RbSc(SeO$_3$)$_2$ (No. 186) by DFT-r2SCAN → magnetization M 0.00 μB per atom